{"compound": "GeS2", "space_group": "P42/nmc", "method": "r2SCAN+D3(BJ)", "energy per atom referenced to the I-42d structure [meV atom⁻¹]": 27.30}
{"compound": "AgGaSe2", "space_group": "Pmn21", "method": "HSE06", "remark": "doubtful: it includes the strain energy of another functional's geometry", "energy per atom referenced to the I-42d structure [meV atom⁻¹]": 93.26}
{"compound": "copper aluminum selenide (CuAlSe2)", "space_group": "P42/m", "method": "Hartree-Fock", "remark": "doubtful: it includes the strain energy of another functional's geometry", "energy per atom referenced to the I-42d structure [meV atom⁻¹]": 77.77}
{"compound": "silver aluminium diselenide (AgAlSe2)", "space_group": "P3m1", "method": "MS2", "remark": "doubtful: it includes the strain energy of another functional's geometry", "energy per atom referenced to the I-42d structure [meV atom⁻¹]": 61.07}
{"compound": "orthorhombic SiS2", "space_group": "Ibam", "method": "HSE06+D3(BJ)", "remark": "doubtful: it includes the strain energy of another functional's geometry", "energy per atom referenced to the I-42d structure [meV atom⁻¹]": 1.00}